Computed values

Crystal; Symmetry; System; Method; Remark; Result; experimental value
TiO2; Fd-3m; +1.2% biaxial strain in the (001) plane; PBE; -; calculated bandgap 3.28 eV; unstrained TiO2 (phase not stated): band gap 3.0 eV (bulk)
MoSeTe; -; two-dimensional (2D) nanosheet, -0.75% in-plane uniaxial strain perpendicular to the shortest lattice vector; PET-OMat-S (machine-learned potential); -; "E(ε) − E(0) 0.432 meV/atom; σ_2D (uniaxial, tensile positive) -0.576 N/m"; -
CdIn2Se4; C2; -; WC; doubtful: it includes the strain energy of another functional's geometry; energy relative to the ordered I-42m structure 0.279 meV/atom; -
SnSi5; P3m1; -; PBE; -; "single-crystal elastic constant C44 44.45 GPa; ν (Hill average) 0.232; empirically predicted hardness H_V 7.274 GPa; speed of sound (longitudinal, polycrystalline) 6.620 km/s; aggregate shear-wave velocity V_S 3.910 km/s; Debye temperature from elastic wave velocities 455.1 K"; -
ScIn3O6; R3; +2% uniaxial deformation along [11-20]; LDA; -; average volume per atom 12.2 Å³/atom; -
Rb5Cl3Br2; Immm; (001) plane strained biaxially by +0.5%; HSE06@PBE; -; calculated direct band gap 5.680 eV; -
zinc blende SnGe; -; P = 6 GPa; GFN1-xTB (tight binding); without LO-TO splitting; highest-frequency Γ mode without LO–TO splitting 261 cm-1; -
HfSnS2Se2; P3m1; -; PBE+D3(BJ); -; average volume per atom 23.6 Å³/atom; -
TaNb3N4; C2; +0.75% shear strain between [100] and [001]; PBEsol; -; "nearest-neighbor distance averaged over all atoms 2.202 angstrom; minimum first-shell coordination distance d_min of Ta 2.200 angstrom; distance from Ta to its farthest first-shell neighbor 2.237 angstrom"; -
Sn3GeO4; Cm; P = 3 GPa; HSE06@PBE; -; calculated bandgap 1.86 eV; -
SrPbSn2O6; P4/mmm; -; TPSS; doubtful: it includes the strain energy of another functional's geometry; formation energy from the elements -1.91 eV/atom; -
TiTaAl6; P4/mmm; -; PET-MAD-S 1.6 (machine-learned potential); -; average volume per atom 15.6 Å³/atom; -
lonsdaleite (C); P63/mmc; -; MACE-MPA-0 (machine-learned potential); -; "single-crystal elastic constant C44 341.1 GPa; ν (Hill average) 0.115; empirically predicted hardness H_V 64.53 GPa; speed of sound (longitudinal, polycrystalline) 16.88 km/s; aggregate shear-wave velocity V_S 11.13 km/s; Debye temperature from elastic wave velocities 2021 K"; "C (diamond, 3-layer polytype, Fd-3m): Debye temperature 1860 K (calorimetric, fitted where Cm = half of 3R); C (diamond, Fd-3m): Poisson's ratio 0.07 (298 K), Knoop hardness 7000 kgf/mm², or 68.65 GPa (298 K), longitudinal speed of sound 18.35 km/s (293 K), transverse speed of sound 12.3 km/s (derived from measured elastic constants)"
FePtNi2; Cmmm; -; MACE-MPA-0 (machine-learned potential); -; average volume per atom 12.7 Å³/atom; -
WRu2N3; P-6m2; -; PBE; -; DOS near E_F (about ±0.2 eV) 0.712 states/eV per atom; -
TiAs; Fm-3m; -; SCAN; doubtful: it includes the strain energy of another functional's geometry; total energy with respect to the P63/mmc structure 111.7 meV/atom; -